Calculated properties

| Compound | Symmetry | Case | observed | Theory | Calculated smallest direct gap [eV] |
|---|---|---|---|---|---|
| In₂Ga₃P₅ | Imm2 | +1.6% biaxial (100) strain at constant perpendicular cell length | Ga0.6In0.4P (alloy, F-43m): band gap = 1.85 eV (approximate; 30-35 nm film made by In ion implantation of GaP(111) and annealing) | r2SCAN+D4 | 1.316 |